compound	symmetry	system	functional	remark	result
monoclinic P21/c Hf0.5Zr0.5O2 with 6.25% cation-site Ga doping and 1.56% of O sites vacant for charge compensation	-	clamped to the polar phase's (001) plane at -2% biaxial strain, in its own lowest orientation, one quasi-random Hf15Zr15Ga2O63 cell	r2SCAN+rVV10	-	volume per cation site 33.52 Å³; mean in-plane stress (positive if tensile) -8.5 GPa
uncovered, distorted (100) face of TaN in its cubic phase	-	C atom (bonded to 3 H and C) of intact adsorbed EtOH, coverage 0.65 per nm²	r2SCAN ΔSCF on r2SCAN+rVV10 geometries	its lab check passed, but had no case like this; the thin slab distorts; the surface is metastable, as it has a lower form; the slab is probably too thin, so it may be 0.4 eV off; the hole is probably overscreened in this small cell	core-level C 1s binding energy (from the Fermi level, calibrated to one measured line) 286.49 eV
a-InZnO (In:Zn = 2:1)	-	O atom (bonded to 4 In; 2.91 Å from the defect) at an O vacancy (charge +2; the missing O was bonded to 3 In and 1 Zn; nearest metals In at 2.1 Å, In at 2.2 Å, Zn at 2.3 Å, In at 2.7 Å and Zn at 3.2 Å)	LAK on r2SCAN geometries	such values missed their lab check; a learned potential made the glass; includes a lasting rearrangement of the glass; the sign means little, as η is near 1	quadrupole coupling C_Q of ¹⁷O 1.18 MHz
amorphous Si3N4 with 4.3 NH2 and 4.3 NH per nm²	-	reaction [C5H7O2]* + Mo(CO)6 → [C5H7O2]Mo(CO)5* + CO at a full inhibitor layer of acetylacetone (enol) (bound by Hacac + NH2* → C5H7O2* + NH3; 3.4 per nm²), less one molecule per cell,, 1.16 nm² cell	r2SCAN+rVV10	an unconfirmed saddle; one patch of a glass that a learned potential made; the slab has a lower form	reacting Mo-O distance at the transition state 2.65 Å; reacting Mo-C distance at the transition state 2.65 Å
clean AlN(000-1)-(2×2) with Al adatoms	-	reaction H2(g) → H* + H* (dissociative adsorption; H goes to the Al adatom and H to the N rest atom) at an adatom and the nearest rest atom (bare Al and bare N), 1.00 nm² cell	RPBE//r2SCAN+rVV10	r2SCAN+rVV10 missed its lab check on barriers	activation barrier (from the adsorbed state) 0.40 eV; transition-state energy (relative to the separated reactants) 0.36 eV; reverse barrier 2.70 eV
amorphous InGaZnO4	-	Zn atom (neighbours O at 2.08, 2.13, 2.15 and 2.15 Å; H at 1.58 Å; nearest metal Zn at 2.73 Å; 1.58 Å from the defect) at an O vacancy holding one H (charge -1; as H on metal; the missing O was bonded to 1 In and 3 Zn; nearest metals In at 1.4 Å, Zn at 2.2 Å, Zn at 2.4 Å, Zn at 3.0 Å and In at 3.2 Å)	LAK ΔSCF on r2SCAN geometries	not checked against measurements; a learned potential made the glass; metals trap two of the electrons, and in HSE06 such forms are almost never as stable as charge +1; includes a lasting rearrangement of the glass; without the cell's charged background, about 0.2 eV higher per unit of positive charge	core-level Zn 2p binding-energy shift (relative to its element's mean in the defect-free film) 0.15 eV
electron-impact fragmentation of free [ZnCl2]2 into the ZnCl2⁺ cation and the ZnCl2⁻ anion	-	-	B2GP-PLYP-D3(BJ)//ωB97X-D3(BJ)	not checked against measurements	thermochemical threshold energy at 0 K 11.54 eV
CH3N(C)CCHN(CH2)CH2* → CH2N(CH2)CHC* + CH3NC* reaction on nickel-terminated δ-Ni2Si(100) (axes b < a < c)	-	-	optB88-vdW//rev-vdW-DF2	not checked against measurements	reaction energy (each species adsorbed separately) -0.29 eV
α-quartz SiO2	P3221	P on Si's site next to interstitial O, in its lowest form at each charge	r²SCAN	not checked against measurements	lowest principal value of the elastic dipole (positive if it expands the crystal) (charge -1, Fermi level at the valence band top) -2.6 eV; middle principal value of the elastic dipole (positive if it expands the crystal) (charge -1, Fermi level at the valence band top) 6.6 eV; highest principal value of the elastic dipole (positive if it expands the crystal) (charge -1, Fermi level at the valence band top) 8.0 eV
ceria (cerium(IV) oxide)	-	B_Ce	r²SCAN	-	Bader charge of the B atom (defect charge +3) 2.42 e; Bader charge of the B atom (defect charge -1) 2.40 e
substitutional Co on Ru sites at the Σ3 (111)[1-10] STGB in CsCl-structured RuAl	-	1.62 solute atoms per nm²	r2SCAN + Landauer transport	this method missed its lab check on pure metals' clean boundaries; the functionals differ widely on the added resistance; what a magnetic solute adds depends strongly on the functional; the functionals differ on the solute's moment; may not be converged	specific resistance added to the clean boundary's 0.11 fΩ m²; specific resistance 1.61 fΩ m²; mean electron reflection probability 69.2 %; Landauer conductance per area 0.4286 ×10¹⁵ S/m²
gas-phase dissociative electron attachment e⁻ + SiMe(OH)3 → SiMe(OH)2 + OH⁻	-	-	B2GP-PLYP-D3(BJ)//ωB97X-D3(BJ)	not checked against measurements	thermochemical threshold energy at 0 K 4.02 eV
diamond (carbon)	-	Cu_C, charge 0, spin 3/2, about Td symmetry, nucleus: Cu with 4 C at 1.79 Å, part of the defect and with the most spin	DD-PBE0 on HSE06 geometries	not checked against measurements	quadrupole coupling eQVzz/h of ⁶³Cu 0.00 MHz
4H-SiC	P63mc	4H polytype, hexagonal (h) Si site	r²SCAN	-	distance from Si to C (the 4 nearest C) 1.89 Å; stretching force constant between Si and C (the 4 nearest C) 10.0 eV/Å²
formation of the SiI⁺/F⁻ ion pair in electron collisions with free SiFI molecules	-	-	r2SCAN-D4//ωB97X-D3(BJ)	not checked against measurements	thermochemical threshold energy at 0 K 10.11 eV
HN(CH3)2(a) → CH3NHCH2(a) + H(a) on the Co(0001) facet	-	-	harmonic transition-state theory on RPBE//rev-vdW-DF2	-	log10 of the forward rate constant in s⁻¹ (200 °C) 2.5; log10 of the forward rate constant in s⁻¹ (300 °C) 4.2; log10 of the forward rate constant in s⁻¹ (400 °C) 5.5; log10 of the backward rate constant in s⁻¹ (300 °C, per site at unit coverages) 5.9; log10 of the reaction probability per collision from the gas (300 °C) -11.5
yttrium iridium germanide Y2Ir3Ge5	Ibam	r2SCAN structure, axes c < a < b	LAK + Boltzmann transport with a constant mean free path	not checked against measurements	transverse orbital magnetoresistance Δρ/ρ (averaged over three axes, with field times mean free path at 100 T nm) 4.2 %; transverse orbital magnetoresistance Δρ/ρ (averaged over three axes, with field times mean free path at 1000 T nm) 90 %; longitudinal orbital magnetoresistance Δρ/ρ (averaged over three axes, with field times mean free path at 100 T nm) 2.0 %; longitudinal orbital magnetoresistance Δρ/ρ (averaged over three axes, with field times mean free path at 1000 T nm) 25 %
metallic silver	Fm-3m	(110) top surface, current along [1-10], single crystal with fully diffuse surfaces	r2SCAN + a Boltzmann size-effect model	-	thin-film resistivity at 295 K (5 nm thick) 10.0 μΩ cm; thin-film resistivity at 295 K (10 nm thick) 6.20 μΩ cm; thin-film resistivity at 295 K (20 nm thick) 4.06 μΩ cm
m-zirconium oxide	-	Mg_Zr, charge -2	r²SCAN	-	on-site force constant of Mg (softest direction) 6.1 eV/Å²; on-site force constant of Mg (intermediate direction) 7.2 eV/Å²; on-site force constant of Mg (stiffest direction) 8.9 eV/Å²
the reaction NH2* → NH* + H* on Si-terminated tetragonal WSi2(112)	-	-	rev-vdW-DF2	this method missed its lab check; the surface itself rearranges	activation barrier from the adsorbed reactant 1.69 eV
free pair of neutral arsenic and lead atoms	-	lowest electronic state found, classical scattering by the repulsive part of the potential, by centre-of-mass energy	scalar-relativistic PBE0	not checked against measurements	momentum-transfer cross section (at 100 eV) 5.02 Å²; momentum-transfer cross section (at 300 eV) 3.27 Å²; momentum-transfer cross section (at 1000 eV) 1.88 Å²; momentum-transfer cross section (at 3000 eV) 1.03 Å²
HfO2:C (Pca2₁, C on 3.12% of cation sites)	-	stress-free, one quasi-random Hf31CO64 cell	r2SCAN+rVV10	not checked against measurements	mean optical permittivity 4.66
the reaction HfNBr2* → HfNBr* + Br* on Hf/N-terminated HfN(100)	-	-	RPBE//rev-vdW-DF2	the program warned about an electronic state	activation barrier from the adsorbed reactant 0.88 eV
a single Cu adatom on W(110) under 3% of biaxial compression	-	-	r2SCAN+rVV10	-	distance to the nearest W atom (at its lowest site) 2.50 Å; height above the clean surface's outermost atom (at its lowest site) 1.95 Å; Bader charge (at its lowest site) -0.18 e; magnitude of its Hirshfeld spin moment (at its lowest site) 0.00 μB
monoclinic HfO2	P21/c	Mg on Hf's site next to a vacancy of O, charge 0, on the O site with 3 Hf at 2.04 to 2.14 Å, atom: Mg with 6 O at 2.05 to 2.28 Å, part of the defect	r2SCAN ΔSCF	such values missed their lab check, which had only other elements; the frozen core may make Mg's shifts 10 to 20% too large	core-level Mg 2p binding-energy shift (relative to Mg on Hf's site at charge -2) 0.64 eV; initial-state part of the Mg 2p shift (relative to Mg on Hf's site at charge -2) 0.68 eV; final-state (screening) part of the Mg 2p shift (relative to Mg on Hf's site at charge -2) -0.04 eV
ferroelectric LiNbO3	R3c	interstitial Ni	DD-RSH-CAM	-	distance from the Ni atom to its nearest neighbour, O (charge +4) 1.92 Å; distance from the Ni atom to its nearest neighbour, O (charge +3) 2.00 Å; distance from the Ni atom to its nearest neighbour, O (charge +2) 2.05 Å; distance from the Ni atom to its nearest neighbour, O (charge +1) 2.03 Å
In-Ga-Zn oxide (amorphous, 1:3:2 metal atomic ratio)	-	O atom (bonded to 2 In and 1 Ga; 3.00 Å from the defect) at interstitial H (charge -1; as a hydroxyl; nearest metals Zn at 2.6 Å, Ga at 2.6 Å, Ga at 2.7 Å, In at 3.3 Å and In at 3.3 Å)	r²SCAN	not checked against measurements; a learned potential made the glass; metals trap two of the electrons, and in HSE06 such forms are almost never as stable as charge +1; without the cell's charged background, about 0.2 eV higher per unit of positive charge; with the core hole its sign may differ	initial-state O 1s binding-energy shift (relative to its element's mean in the defect-free film) -0.16 eV; initial-state O 1s binding-energy shift (relative to the same atom without the defect) -0.21 eV
CO2 dissociation to CO + O on Ru(0001) with 5.9 preadsorbed CO per nm²	-	1.02 nm² cell	optB88-vdW//rev-vdW-DF2	not checked against measurements	reaction energy (each species adsorbed separately) -1.31 eV
free pair of neutral scandium and gold atoms	-	lowest electronic state found, head-on collision, by centre-of-mass energy	scalar-relativistic Hartree-Fock	not checked against measurements	distance of closest approach (at 1000 eV) 0.638 Å; distance of closest approach (at 3000 eV) 0.4526 Å
interfacial Sn at coincident Cu(111)/3C-SiC(-1-1-1) (C-terminated)	-	one solute atom per 0.72 nm², matched at 13:9 surface cells, rotated by 13.9°, SiC strained by -1.4% and -1.4%	GGA-PBEsol	the same calculation in r2SCAN missed its lab check; an idealized interface, with no sites tried inside the SiC	Rice-Wang change in the work of separation per solute atom (negative if embrittling) (solute on the Cu fracture surface) -1.18 eV
amorphous Ga2O3	-	O atom (bonded to 3 Ga; 3.52 Å from the defect) at interstitial H (charge +1; as a hydroxyl; nearest metals Ga at 2.4 Å, Ga at 2.5 Å, Ga at 2.7 Å, Ga at 3.1 Å and Ga at 3.3 Å)	r²SCAN	not checked against measurements; a learned potential made the glass; includes a lasting rearrangement of the glass; without the cell's charged background, about 0.2 eV higher per unit of positive charge; with the core hole its sign may differ	initial-state O 1s binding-energy shift (relative to its element's mean in the defect-free film) -0.63 eV; initial-state O 1s binding-energy shift (relative to the same atom without the defect) -0.04 eV
reaction Me-amd* + O* → CH3NC(CH3)NCH2* + OH* on Ni(111)	-	Me-amd: N,N'-dimethylacetamidinate	optB88-vdW//rev-vdW-DF2	the same calculation in rev-vdW-DF2 missed its lab check	activation barrier from the separately adsorbed reactants 1.23 eV